Computed values

[r2SCAN meta-GGA] Ti₄PtCu₃ in Pmm2: DOS near EF (about ±0.2 eV) = 0.581 states/eV per atom
[DFT-LDA] Se in Pm-3m: DOS near EF (about ±0.2 eV) = 0.509 states/eV per atom, average Fermi velocity = 15.71 10⁵ m/s
[r2SCAN meta-GGA] ZnTa₂O₆ in C2, biaxial ε∥ = +1.2%, (001) plane: longest O–neighbour distance in the first coordination sphere = 2.168 Å, strain component in the direction normal to (001) = -1.059 %
[PBE0] CoPS in Pmn2₁: absorption edge at α = 10 μm⁻¹ = 2.724 eV, reflectance at 589 nm = 36.02 %, n(589 nm) = 4.003, absorption index k at 589 nm = 0.000, n(193 nm) = 2.376, absorption index k at 193 nm = 2.292
[HISS] Mn₃VRh₄ in Im-3m: calculated E_gap = 0.0 eV
[mBJ] CaHfN2O8 in P-3 (remark: doubtful): me* = 3.07 m0
[HSE06 hybrid DFT] Ti₂MoS₂Se₄ in P3m1: calculated E_gap = 0.4 eV
[DFT (PBEsol)] BeHg₂Te₃ in Cmc2₁: bulk elastic modulus = 47 GPa
[LAK] Bi₆O₈Se in R-3, cell parameters taken from Bi₆O₈S: me* = 0.47 m0
[SOGGA] LaNiAl in C2/m, +1.12% shear strain between [010] and [100]: DOS near EF (about ±0.2 eV) = 0.519 states/eV per atom
[HSE06 hybrid DFT] CsCdSb in P6₃mc: calculated E_gap = 0.4 eV
[MACE-MPA-0 (machine-learned potential)] MnAu₆Li in C2/m (remark: without LO-TO splitting): ω_max(Γ) = 273 cm-1